Calculated properties

rev-vdW-DF2 predicts that MoO2Cl2 adsorbed on Si-terminated Mo3Si(110) precovered with 7.4 CH3 per nm² (1.35 nm² cell) (remark: this method missed its lab check on clean surfaces; the surface itself rearranges; the layer rearranges into a higher form than its reference, and a lower one may exist; it may split as it lands; the layer has a lower arrangement that the search missed) has a ΔΔE_ads vs. clean surface (positive = weaker binding) of 1.71 eV.
HSE06 gives boron incorporated on the gallium sublattice complexed with a gallium monovacancy in wurtzite GaN (most stable geometry for each charge state) (remark: the spin is unsure; not checked against measurements) an algebraically smallest eigenvalue of Pij, the elastic dipole tensor, in the 0 charge state (positive if the crystal expands) of -14.5 eV, a middle principal value of the elastic dipole tensor Pij at q = 0 (positive = expands the crystal) of -14.1 eV and a maximum eigenvalue of the elastic dipole tensor Pij for q = 0 (positive = expansive) of -7.8 eV.
r²SCAN ΔSCF on r²SCAN+rVV10 geometries gives a Si atom (in a molecule with no bond to the surface; bonded to 3 H and N) of intact adsorbed SiH3(NMe2) on α-cristobalite SiO₂(101) with 4.9 Q³ silanols/nm² (surface concentration Γ = 0.61 nm⁻²) (remark: not checked against measurements) a core-level Si 2p3/2 binding-energy shift (relative to Si bonded to 3 H and N in gaseous SiH3(NMe2)) of 0.14 eV, an initial-state part of the Si 2p3/2 shift (relative to Si bonded to 3 H and N in gaseous SiH3(NMe2)) of 0.83 eV and a final-state (screening) part of the Si 2p3/2 shift (relative to Si bonded to 3 H and N in gaseous SiH3(NMe2)) of -0.69 eV.
r²SCAN gives a substitutional tantalum atom in Os (space group P6₃/mmc) (remark: not checked against measurements) a solution energy of Ta relative to bulk Ta of -0.77 eV.
r²SCAN gives a Zn atom (bonded to 4 O; 2.86 Å from the defect) at interstitial H (charge -1; as H on metal; nearest metals Ga at 1.6 Å, Zn at 2.9 Å, Zn at 3.1 Å, Ga at 3.2 Å and Zn at 3.4 Å) in amorphous gallium-zinc oxide (1:2 Ga:Zn) (remark: not checked against measurements; a learned potential made the glass; usually not the lowest form at this charge; without the cell's charged background, about 0.2 eV higher per unit of positive charge; with the core hole its sign may differ) a Zn 1s binding energy shift in the initial-state approximation, relative to the Zn mean in the pristine film of -0.14 eV and an initial-state Zn 1s core-level binding energy shift relative to the same atom in the defect-free structure of 0.08 eV.
r²SCAN gives a normal Si-Si bond with an extra N atom near the interface of SiO₂ on the (001) face of Si₀.₇₅Ge₀.₂₅ strained to Si (z = 1.6 Å into Si₀.₇₅Ge₀.₂₅, with z = 0 at interface 1) (remark: one site in one model; shallow levels aren't counted; the defect moves or rebonds away from this site; its rebonding leaves an atom further out short of a bond) a preferred charge state in the p-type limit (Fermi level at the Si₀.₇₅Ge₀.₂₅ VBM) of 1 e and a q(EF = E_CBM), Si₀.₇₅Ge₀.₂₅ of -1 e.
r²SCAN+rVV10 predicts that a free-standing (101) film of 6 cation layers cut from tetragonal (P42/nmc) Hf0.5Zr0.5O2 (indexed on a 3.6 × 3.6 × 5.2 Å cell, Hf and Zr in alternate planes, bare, doped with 2 Ga for Hf and 1 O vacancy per 45 Å² cell, dopants in the outermost cation layer) (remark: this method missed its lab check; the doped film is only metastable; the doped film is only metastable with the dopants in the middle) has a ΔE_seg(Ga) relative to the middle of the film, < 0 if favorable of -0.662 eV per Ga.
rev-vdW-DF2//r²SCAN+rVV10 gives the reaction CoBr2* → CoBr2(g) at the added Co atom (originally bonded to 4 Cl) on CoCl₂(10-14) plus one CoCl₂ unit (1.49 nm² slab cell) (remark: not checked against measurements; its electronic state is in doubt) an etch product desorption energy of 1.44 eV.
r²SCAN+rVV10 gives the reaction OH* + AcOH → OAc* + H2O (surface group's replacement) on hydroxylated bixbyite In₂O₃(111) (3.4 bridging OH nm⁻²) (in-plane supercell area 1.78 nm²) (remark: not checked against measurements) an energy of the separated products relative to the separated reactants, at the best site found of -0.94 eV.
harmonic transition-state theory on r²SCAN+rVV10//rev-vdW-DF2 gives the surface reaction Ti(CH₃)Cl₃* + H* → Ti(CH₃)Cl₂* + HCl* on the Al-terminated Al₃Ti(110) surface (remark: the same calculation in rev-vdW-DF2 missed its lab check on barriers; may include the slab's own magnetism; DFT didn't follow the whole path) a 200 °C forward rate constant per site at unit coverages, log10(k/s⁻¹) of -6.2, a 300 °C forward rate constant per site at unit coverages, log10(k/s⁻¹) of -2.7, a 400 °C forward rate constant per site at unit coverages, log10(k/s⁻¹) of -0.2 and a log10 of the backward rate constant in site⁻¹ s⁻¹ at 300 °C and unit coverages of 9.8.
HSE06 predicts that Si on C's site near the interface of nitrided SiO2 on the polar faces of 4H-SiC (6.4 Å into the 4H-SiC from interface 1, the Si face, (0001), of 4H-SiC against nitrided SiO2, at a site bonded to 4 Si) (remark: one site in one model; this method missed its lab check) has an isotropic 29Si hyperfine parameter at the most spin-polarized atom in charge state +1 of -3.8 MHz.
rev-vdW-DF2 gives H₂ adsorbed on the mixed aluminum/iridium-terminated (110) face of IrAl already covered with 8.8 chlorine atoms per square nanometer (slab cell with a surface area of 1.02 nm²) (remark: this method missed its lab check on clean surfaces) an E_ads (negative if bound) of -0.05 eV.